First-principles data

Substitutional hafnium on the calcium site in C15 CaPd₂ (Fd3̄m) (12.5% Hf-doped) was studied in PBEsol, where its length of lattice vector a equals 7.578 Å, its doped-site bond distance d_avg, averaged over the 16 nearest neighbours equals 3.129 Å and its change in cell volume per atom equals -1.179 %.

Within PBE, substitutional germanium on the indium site in delafossite CuInO₂ (1 out of 7) is found to have a length of lattice vector a of 3.321 Å, a cell length c of 17.57 Å, a doped-site bond distance d_avg, averaged over the 6 nearest neighbours of 1.983 Å and a change in cell volume per atom of -2.033 %.

Within PBEsol, GaAl2 (C2/c) is found to have a length of lattice vector a of 4.993 Å, a lattice parameter b of 8.690 Å and a cell length c of 4.885 Å.

Ga2Al2PAs3 (P-4m2) (under +0.5% of biaxial strain in the (001) plane (on the ordered crystal's own axes)) was studied in PBEsol, where its length of lattice vector a equals 3.994 Å and its cell length c equals 11.15 Å.